{"formula": "Zr6CoAl2", "sg": "P-62m", "xc": "r2SCAN", "remark": "has imaginary modes; without LO-TO splitting", "highest zone-center phonon [cm-1]": 309}
{"formula": "BiMg2O2(PO4)", "sg": "Cmcm", "case": "holes", "xc": "r2SCAN with spin–orbit coupling", "highest power factor over relaxation time (300 K) [×10¹⁰ W/(m K² s)]": 22, "highest power factor over relaxation time (600 K) [×10¹⁰ W/(m K² s)]": 37, "highest power factor over relaxation time (900 K) [×10¹⁰ W/(m K² s)]": 41}
{"formula": "BiLaO3", "sg": "R3c", "xc": "r2SCAN", "largest longitudinal e [C/m²]": 2.54, "largest longitudinal d [pC/N]": 84.4, "largest shear d [pC/N]": 157, "size of hydrostatic d [pC/N]": 21.7, "largest longitudinal g [mV m/N]": 186, "largest thickness coupling k2 [%]": 31.2}
{"formula": "Li6TeO6", "sg": "R-3", "case": "holes", "xc": "HSE06 with spin–orbit coupling", "Seebeck coefficient at 600 K (doping 1e+18 per cm³) [μV/K]": 854, "Seebeck coefficient at 600 K (doping 1e+19 per cm³) [μV/K]": 656, "Seebeck coefficient at 600 K (doping 1e+20 per cm³) [μV/K]": 457, "Seebeck coefficient at 600 K (doping 1e+21 per cm³) [μV/K]": 256}